DFT results

| formula | system | functional | remark | result |
|---|---|---|---|---|
| dissociation of adsorbed CH3N(CH2)CH3 into adsorbed CH3N(CH)CH3 and H on Ir(111) | - | optB88-vdW//rev-vdW-DF2 | not checked against measurements | ΔEr (each adsorbed species calculated separately) -0.18 eV |
| adsorbed H2 on N/Ti-terminated TiN(100) | - | r2SCAN+rVV10//rev-vdW-DF2 | the same calculation in rev-vdW-DF2 missed its lab check | adsorption energy E_ads (negative = bound) -0.17 eV |
| perovskite SrTiO3/BaTiO3 (111) superlattice | 3 and 1 cation planes in turn, stress-free, space group Cm, pseudocubic axes a ≤ b ≤ c, single domain at 0 K and fixed strain | r2SCAN+rVV10 with PBEsol's Born charges and ε∞ | this method missed its lab check; seems to include a switch that may be irreversible; the cell is polar, so this may be a frozen ferroelectric's response; omits the quantum motion that keeps real SrTiO3 non-polar | dielectric constant κ normal to the layers, averaged over the field range ±1 MV/cm 348; polarization induced by 1 MV/cm (normal to the layers, in the stiffer sense) 24.34 μC/cm²; energy density stored at 1 MV/cm (normal to the layers, in the stiffer sense) 4.64 J/cm³; polarization induced by 1 MV/cm (normal to the layers, in the softer sense) 37.02 μC/cm²; energy density stored at 1 MV/cm (normal to the layers, in the softer sense) 4.76 J/cm³ |
| reaction Ru(Cp)* + O* → Ru(cyclo[CCHCHCHCH])* + OH* on Ru(0001) | - | harmonic transition-state theory on optB88-vdW//rev-vdW-DF2 | the same calculation in rev-vdW-DF2 missed its lab check on barriers | log10 of the forward rate constant in s⁻¹ at 200 °C, per site at unit coverages -6.9; log10 of the forward rate constant in s⁻¹ at 300 °C, per site at unit coverages -3.6; log10 of the forward rate constant in s⁻¹ at 400 °C, per site at unit coverages -1.3; log10 of the reverse rate constant in s⁻¹ at 300 °C, per site at unit coverages 2.9 |